Q: What does r2SCAN+rVV10 shifted to the HSE06 gap give for orthorhombic CsLiNd2Se4 (Cmcm, No. 63)?
A: The refractive index n (λ → ∞) is 2.38, the electronic contribution to the dielectric constant is 5.68, the real part of the complex refractive index at 589 nm is 2.57, the long-wavelength birefringence is 0.059, the birefringence value (Δn) at λ = 589 nm is 0.099 and the direct optical absorption onset E_onset at 1 μm⁻¹ is 2.65 eV.

Q: What does r2SCAN+U shifted to the HSE06 gap give for monoclinic CaFeO7P2 (P21/c, No. 14)?
A: The refractive index n (λ → ∞) is 1.68, the electronic contribution to the dielectric constant is 2.83, the real part of the complex refractive index at 589 nm is 1.70, the long-wavelength birefringence is 0.022, the birefringence value (Δn) at λ = 589 nm is 0.022 and the Vd is 64.

Task: estimate the r2SCAN+rVV10 shifted to the HSE06 gap result for trigonal MoS4Se2W2 (P3m1, No. 156).
Answer: refractive index n (λ → ∞) 3.36, electronic contribution to the dielectric constant 11.3, real part of the complex refractive index at 589 nm 4.29, long-wavelength birefringence 0.748, birefringence value (Δn) at λ = 589 nm 1.735 and direct optical absorption onset E_onset at 1 μm⁻¹ 2.07 eV

Q: What does r2SCAN shifted to the HSE06 gap give for trigonal caesium selenite (Cs2SeO3) (P-3m1, No. 164)?
A: The refractive index n (λ → ∞) is 1.68, the electronic contribution to the dielectric constant is 2.81, the real part of the complex refractive index at 589 nm is 1.70, the long-wavelength birefringence is 0.073, the birefringence value (Δn) at λ = 589 nm is 0.078 and the Vd is 40.

Measurements on AlKO4Si (kaliophilite) find a refractive index of 1.532 (at 589 nm) and a size of the birefringence of 0.005 (single crystal, at 589 nm).
Task: estimate the r2SCAN shifted to the HSE06 gap result for trigonal AlKO4Si (P31c, No. 159).
Answer: refractive index n (λ → ∞) 1.52, electronic contribution to the dielectric constant 2.31, real part of the complex refractive index at 589 nm 1.53, long-wavelength birefringence 0.004, birefringence value (Δn) at λ = 589 nm 0.003 and Vd 78

Q: What does r2SCAN+rVV10 shifted to the HSE06 gap give for IrV2S6 (P-1)?
A: The refractive index n (λ → ∞) is 3.60, the electronic contribution to the dielectric constant is 13.0, the real part of the complex refractive index at 589 nm is 4.00, the long-wavelength birefringence is 0.917, the birefringence value (Δn) at λ = 589 nm is 1.174 and the direct optical absorption onset E_onset at 1 μm⁻¹ is 1.33 eV.

Q: What does r2SCAN+rVV10 shifted to the HSE06 gap give for triclinic C15H13FO2 (P-1, No. 2)?
A: The refractive index n (λ → ∞) is 1.77, the electronic contribution to the dielectric constant is 3.14, the real part of the complex refractive index at 589 nm is 1.81, the long-wavelength birefringence is 0.293, the birefringence value (Δn) at λ = 589 nm is 0.324 and the Vd is 24.

Task: estimate the r2SCAN+U shifted to the HSE06 gap result for monoclinic Cs2F8Ni3 (C2/m, No. 12).
Answer: refractive index n (λ → ∞) 1.50, electronic contribution to the dielectric constant 2.25, real part of the complex refractive index at 589 nm 1.51, long-wavelength birefringence 0.013, birefringence value (Δn) at λ = 589 nm 0.014 and Vd 74

Task: estimate the r2SCAN shifted to the HSE06 gap result for orthorhombic MgN2Th (Pnma, No. 62).
Answer: refractive index n (λ → ∞) 2.72, electronic contribution to the dielectric constant 7.42, real part of the complex refractive index at 589 nm 2.98, long-wavelength birefringence 0.082, birefringence value (Δn) at λ = 589 nm 0.245 and direct optical absorption onset E_onset at 1 μm⁻¹ 2.09 eV

Task: estimate the r2SCAN+rVV10 shifted to the HSE06 gap result for monoclinic CeLa2Na3S6 (C2/m, No. 12).
Answer: refractive index n (λ → ∞) 2.07, electronic contribution to the dielectric constant 4.28, real part of the complex refractive index at 589 nm 2.13, long-wavelength birefringence 0.104, birefringence value (Δn) at λ = 589 nm 0.118 and Vd 24

Task: estimate the r2SCAN shifted to the HSE06 gap result for tetragonal CaGeRa (P4/nmm, No. 129).
Answer: refractive index n (λ → ∞) 3.80, electronic contribution to the dielectric constant 14.4, real part of the complex refractive index at 589 nm 4.59, long-wavelength birefringence 0.048, birefringence value (Δn) at λ = 589 nm 0.623 and direct optical absorption onset E_onset at 1 μm⁻¹ 0.49 eV

Q: What does r2SCAN+rVV10 shifted to the HSE06 gap give for cubic Br6EuNaRb2 (Fm-3m, No. 225)?
A: The refractive index n (λ → ∞) is 1.82, the electronic contribution to the dielectric constant is 3.31, the real part of the complex refractive index at 589 nm is 1.66, the direct optical absorption onset E_onset at 1 μm⁻¹ is 1.69 eV, the calculated absorption threshold measured from the band-gap energy is 0.10 eV and the direct optical absorption onset E_onset at 10 μm⁻¹ is 1.77 eV.

Q: What does r2SCAN+rVV10 shifted to the HSE06 gap give for cubic MgSe4Y2 (Fd-3m, No. 227)?
A: The refractive index n (λ → ∞) is 2.38, the electronic contribution to the dielectric constant is 5.69, the real part of the complex refractive index at 589 nm is 2.55, the direct optical absorption onset E_onset at 1 μm⁻¹ is 3.05 eV, the calculated absorption threshold measured from the band-gap energy is 0.88 eV and the direct optical absorption onset E_onset at 10 μm⁻¹ is 3.45 eV.

Task: estimate the r2SCAN+rVV10 shifted to the HSE06 gap result for La3GaTe6 (Cmc21).
Answer: refractive index n (λ → ∞) 2.90, electronic contribution to the dielectric constant 8.40, real part of the complex refractive index at 589 nm 3.47, long-wavelength birefringence 0.076, birefringence value (Δn) at λ = 589 nm 0.263 and direct optical absorption onset E_onset at 1 μm⁻¹ 1.73 eV

Task: estimate the r2SCAN shifted to the HSE06 gap result for orthorhombic BaCo2S3 (Cmcm, No. 63).
Answer: refractive index n (λ → ∞) 2.55, electronic contribution to the dielectric constant 6.51, real part of the complex refractive index at 589 nm 2.91, long-wavelength birefringence 0.360, birefringence value (Δn) at λ = 589 nm 0.575 and direct optical absorption onset E_onset at 1 μm⁻¹ 2.44 eV

Task: estimate the r2SCAN shifted to the HSE06 gap result for triclinic Hf2N2O (P1, No. 1).
Answer: refractive index n (λ → ∞) 2.49, electronic contribution to the dielectric constant 6.20, real part of the complex refractive index at 589 nm 2.59, long-wavelength birefringence 0.035, birefringence value (Δn) at λ = 589 nm 0.042 and Vd 20

Q: What does r2SCAN+rVV10 shifted to the HSE06 gap give for monoclinic C8H5Cl2NO (P21/c, No. 14)?
A: The refractive index n (λ → ∞) is 1.80, the electronic contribution to the dielectric constant is 3.23, the real part of the complex refractive index at 589 nm is 1.85, the long-wavelength birefringence is 0.167, the birefringence value (Δn) at λ = 589 nm is 0.185 and the Vd is 21.

Q: What does r2SCAN+rVV10 shifted to the HSE06 gap give for Ca2Sn2S5 (Cmc21)?
A: The refractive index n (λ → ∞) is 2.47, the electronic contribution to the dielectric constant is 6.12, the real part of the complex refractive index at 589 nm is 2.77, the long-wavelength birefringence is 0.035, the birefringence value (Δn) at λ = 589 nm is 0.182 and the direct optical absorption onset E_onset at 1 μm⁻¹ is 1.98 eV.

Q: What does r2SCAN shifted to the HSE06 gap give for Mg3Al7Si4O22 (Amm2)?
A: The refractive index n (λ → ∞) is 1.61, the electronic contribution to the dielectric constant is 2.58, the real part of the complex refractive index at 589 nm is 1.62, the long-wavelength birefringence is 0.011, the birefringence value (Δn) at λ = 589 nm is 0.012 and the Vd is 81.

Task: estimate the r2SCAN+U shifted to the HSE06 gap result for Fe3(PO4)2(OH)3 (Pbcn).
Answer: refractive index n (λ → ∞) 1.87, electronic contribution to the dielectric constant 3.49, real part of the complex refractive index at 589 nm 1.93, long-wavelength birefringence 0.076, birefringence value (Δn) at λ = 589 nm 0.090 and Vd 18

Q: What does r2SCAN+U shifted to the HSE06 gap give for orthorhombic DyH3NiO7S (Pnma, No. 62)?
A: The refractive index n (λ → ∞) is 1.70, the electronic contribution to the dielectric constant is 2.88, the real part of the complex refractive index at 589 nm is 1.71, the long-wavelength birefringence is 0.019, the birefringence value (Δn) at λ = 589 nm is 0.020 and the Vd is 67.

Task: estimate the r2SCAN+U shifted to the HSE06 gap result for double perovskite CoIrLa2O6.
Answer: refractive index n (λ → ∞) 2.60, electronic contribution to the dielectric constant 6.76, real part of the complex refractive index at 589 nm 1.79, long-wavelength birefringence 0.207, birefringence value (Δn) at λ = 589 nm 0.841 and direct optical absorption onset E_onset at 1 μm⁻¹ 1.46 eV

Q: What does r2SCAN+rVV10 shifted to the HSE06 gap give for C5H5BrCuN3O2 (P21/c)?
A: The refractive index n (λ → ∞) is 1.99, the electronic contribution to the dielectric constant is 3.95, the real part of the complex refractive index at 589 nm is 2.10, the long-wavelength birefringence is 0.433, the birefringence value (Δn) at λ = 589 nm is 0.569 and the direct optical absorption onset E_onset at 1 μm⁻¹ is 1.85 eV.

Task: estimate the r2SCAN+rVV10 shifted to the HSE06 gap result for rhombohedral Cs3S8Sc3Ti (R-3m, No. 166).
Answer: refractive index n (λ → ∞) 2.41, electronic contribution to the dielectric constant 5.79, real part of the complex refractive index at 589 nm 2.85, long-wavelength birefringence 0.196, birefringence value (Δn) at λ = 589 nm 0.558 and direct optical absorption onset E_onset at 1 μm⁻¹ 2.08 eV

Q: What does r2SCAN shifted to the HSE06 gap+SOC give for orthorhombic ytterbium dichloride (YbCl2) (Pbca, No. 61)?
A: The refractive index n (λ → ∞) is 1.86, the electronic contribution to the dielectric constant is 3.47, the real part of the complex refractive index at 589 nm is 1.93, the long-wavelength birefringence is 0.009, the birefringence value (Δn) at λ = 589 nm is 0.010 and the Vd is 15.

Q: What does r2SCAN shifted to the HSE06 gap give for monoclinic B4InLiO10Sr2 (P21/c, No. 14)?
A: The refractive index n (λ → ∞) is 1.68, the electronic contribution to the dielectric constant is 2.83, the real part of the complex refractive index at 589 nm is 1.70, the long-wavelength birefringence is 0.076, the birefringence value (Δn) at λ = 589 nm is 0.079 and the Vd is 65.

Task: estimate the r2SCAN+rVV10 shifted to the HSE06 gap result for hexagonal Br3H2Sc (P63/mmc, No. 194).
Answer: refractive index n (λ → ∞) 1.82, electronic contribution to the dielectric constant 3.31, real part of the complex refractive index at 589 nm 1.88, long-wavelength birefringence 0.116, birefringence value (Δn) at λ = 589 nm 0.137 and Vd 17

Q: What does r2SCAN+rVV10 shifted to the HSE06 gap give for K3La2CeSe6 (C2/m)?
A: The refractive index n (λ → ∞) is 2.06, the electronic contribution to the dielectric constant is 4.23, the real part of the complex refractive index at 589 nm is 2.12, the long-wavelength birefringence is 0.101, the birefringence value (Δn) at λ = 589 nm is 0.117 and the Vd is 24.

Q: What does r2SCAN+rVV10 shifted to the HSE06 gap give for Rb3Sr2UTe6 (C2/m)?
A: The refractive index n (λ → ∞) is 2.44, the electronic contribution to the dielectric constant is 5.94, the real part of the complex refractive index at 589 nm is 2.41, the long-wavelength birefringence is 0.121, the birefringence value (Δn) at λ = 589 nm is 0.320 and the direct optical absorption onset E_onset at 1 μm⁻¹ is 1.59 eV.

Task: estimate the r2SCAN+U shifted to the HSE06 gap result for RaNiAtO6 (C2).
Answer: refractive index n (λ → ∞) 2.12, electronic contribution to the dielectric constant 4.51, real part of the complex refractive index at 589 nm 2.41, long-wavelength birefringence 0.220, birefringence value (Δn) at λ = 589 nm 0.477 and direct optical absorption onset E_onset at 1 μm⁻¹ 2.12 eV

Q: What does r2SCAN shifted to the HSE06 gap+SOC give for orthorhombic BeHgTe2 (Pna21, No. 33)?
A: The refractive index n (λ → ∞) is 2.96, the electronic contribution to the dielectric constant is 8.76, the real part of the complex refractive index at 589 nm is 3.47, the long-wavelength birefringence is 0.125, the birefringence value (Δn) at λ = 589 nm is 0.217 and the direct optical absorption onset E_onset at 1 μm⁻¹ is 1.85 eV.

Q: What does r2SCAN+rVV10 shifted to the HSE06 gap give for triclinic C14H13BN6ORuS (P-1, No. 2)?
A: The refractive index n (λ → ∞) is 1.84, the electronic contribution to the dielectric constant is 3.39, the real part of the complex refractive index at 589 nm is 1.89, the long-wavelength birefringence is 0.224, the birefringence value (Δn) at λ = 589 nm is 0.249 and the Vd is 20.